Computed values

With DFT-HSE06, we obtain for aluminum on the hafnium site next to nitrogen on the oxygen site in o-HfO2 (space group Pca21) (charge -1, spin 1/2, on the O site with 3 Hf at a mean 2.10 Å, about C1 symmetry, nucleus: Hf with 6 O at 2.02 to 2.31 Å and 1 N at 2.22 Å, 2.22 Å from the atom with the most spin, mean of 2 alike) (remark: the electron may be partly the host's own; the isotropic part lacks core polarization) a ¹⁷⁷Hf A-tensor eigenvalue of smallest magnitude of -18.8 MHz, an intermediate-magnitude principal value of the ¹⁷⁷Hf hyperfine tensor of -20.0 MHz and a ¹⁷⁷Hf A-tensor eigenvalue of largest magnitude of -21.3 MHz.
With DFT-HSE06, we obtain for scandium on the hafnium site next to hydrogen in an interstitial position in hafnium zirconium oxide HfZrO4 (space group Pc) (polar orthorhombic phase, Hf and Zr in alternate (001) planes, charge -1, spin 1/2, about C1 symmetry, nucleus: Hf with 7 O at 2.04 to 2.28 Å and 1 H at 2.42 Å, 3.36 Å from the atom with the most spin) (remark: hardly checked against measurements for such a metal; this charge is never the stable one; the isotropic part lacks core polarization) a ¹⁷⁷Hf A-tensor eigenvalue of smallest magnitude of -7.82 MHz, an intermediate-magnitude principal value of the ¹⁷⁷Hf hyperfine tensor of -11.1 MHz and a ¹⁷⁷Hf A-tensor eigenvalue of largest magnitude of -12.4 MHz.